Computed values

Crystal  Space group  System  Method  Result
orthorhombic N2VW  Amm2  -  PBEsol  longest N–neighbour distance in the first coordination sphere 2.143 Å
monoclinic ClNRb4  C2/m  (001) in-plane biaxial strain of -2.4%  PBEsol  longest N–neighbour distance in the first coordination sphere 2.876 Å; out-of-plane strain normal to (001) 0.999 %